crystal  space group  functional  result
La2Ni2GeP  P-6m2  DFT (r2SCAN)  plasma frequency ωp 2.90 eV; Fermi-surface rms average of vF 3.66 ×10⁵ m/s; λ × ρ0 25.3 ×10⁻¹⁶ Ω m²; ħω_p,min 0.88 eV; ħω_p (max) 3.50 eV; resistivity scaling figure of merit ρλ for the best axis 18.1 ×10⁻¹⁶ Ω m²
K2PtCl6-type Rb2MoBr6  -  r²SCAN+U+rVV10  Rb 4p PDOS per atom integrated over occupied states 6.0; normalized first moment of the occupied Rb 4p projected density of states about the VBM -9.48 eV; Mo 4d PDOS per atom integrated over occupied states 4.5; normalized first moment of the occupied Mo 4d projected density of states about the VBM -3.06 eV; Br 4p PDOS per atom integrated over occupied states 5.4; normalized first moment of the occupied Br 4p projected density of states about the VBM -1.68 eV
monoclinic NiAu2AlO6  C2/c  r²SCAN+U  avg. spin mag. moment per Ni (own + induced) 1 μB
tetragonal RbKAl2Sn2  P4mm  DFT (r2SCAN)  optical absorption per unit volume of a small spherical particle in water between 400 and 700 nm 10 μm²/μm³; optical absorption per unit volume of a small spherical particle in water between 700 and 1350 nm 3.7 μm²/μm³
triclinic Mg5I2O12  P1  DFT (r2SCAN)  mean atomic volume 10.8 Å³/atom
6H perovskite NaBa3Os2O9  -  DFT (r2SCAN)  relative change in magnetic moment per unit volumetric strain, (dM/M)/(dV/V) 0.06; B 93.6 GPa
tetragonal Sc3Rh2Ag  P4/mmm  DFT (r2SCAN)  mean Sc Bader volume 10.8 Å3; mean Rh Bader volume 24.2 Å3; mean Ag Bader volume 25.4 Å3
trigonal Pb2La4I3  P-3m1  r²SCAN+rVV10  formation energy from the elements -1.26 eV atom⁻¹